DFT results

PBE0-D3(BJ)//ωB97X-D3(BJ) gives the gas-phase reaction e + CuH → Cu⁺ + H + 2e (remark: not checked against measurements) an Eth (thermochemical, 0 K) of 10.54 eV.
rev-vdW-DF2 gives the band of the Si-H stretch of SiH bonded to three Si (2 modes per cell) at the reacting site before the step H* + H* → H2(g) (at the two atoms of one dimer (Si-H and Si-H)) on otherwise bare Si(001)-2×1 (2.4 nm² surface cell) (remark: not checked against measurements) an infrared intensity per cell for polarization perpendicular to the surface of 26 km/mol.
HISS predicts that a-InGaZnO (In:Ga:Zn = 2:1:2) with one O atom replaced by F (O site, defect-free cell: d(O–Ga) = 1.94 Å, d(O–Zn) = 1.98, 1.99 Å, d(O–In) = 2.22 Å) (remark: a learned potential made the glass; not checked against measurements; one site in one model; in a larger cell the conduction band may take its electrons) has a (+/-) CTL below the CBM of -0.96 eV.
r²SCAN+rVV10 predicts that P42/nmc ZrO2 containing 6.25 cation% Gd, 3.12 cation% Ce and compensating vacancies on 1.56% of O sites (cell and ions relaxed to zero stress, single Zr29Gd2CeO63 SQS cell) has a volume per cation of 34.04 Å^3.
rev-vdW-DF2 with spin-orbit coupling gives a parallel bilayer of MoS2 in AbA BcB stacking (under a vertical pressure of 2 GPa, sites lettered from the bottom, anions in capitals) (remark: not checked against measurements) a valence band edge Ev at the zone centre relative to the vacuum above the top surface of -5.588 eV, a share of the VBM partial charge density in layer 1 from the bottom of 46 %, a share of the VBM partial charge density in layer 2 from the bottom of 54 %, a CBM at K vs. vacuum (top surface) of -4.523 eV, a CBM weight on layer 1 from the bottom of 100 % and a CBM weight on layer 2 from the bottom of 0.00 %.
transition-state theory on optB88-vdW//r²SCAN+rVV10 gives H2 adsorbed on bare Ir(111) (1.02 nm² cell) (remark: not checked against measurements) a log10 of the first-order rate constant for molecular desorption in s⁻¹ at 150 °C of 11.4, a log10 of the first-order rate constant for molecular desorption in s⁻¹ at 250 °C of 11.3, a log10 of the first-order rate constant for molecular desorption in s⁻¹ at 350 °C of 11.3 and a log10 of the first-order rate constant for molecular desorption in s⁻¹ at 450 °C of 11.2.
DFT-HSE06 gives an O vacancy near the interface of amorphous SiO2 on amorphous InGaZnO4 (2.2 Å into the amorphous InGaZnO4 from interface 1, at a site bonded to 1 Ga + 1 In + 1 Zn) (remark: one site in one model; a lower structure may be missing; this method missed its lab check) an effective correlation energy U_eff at charge state +1 of -1.40 eV.
HSE06 on r²SCAN+rVV10 geometries predicts that a single HfSe2 sheet placed on a single polar sheet of CuInP2Se6 (√3×√3-on-1×1 heterostructure, rotation angle θ = 30°, misfit strain in the polar layer, which is polarized toward the HfSe2 on its Cu-containing side) (remark: not checked against measurements) has a theoretical bandgap energy of 1.28 eV.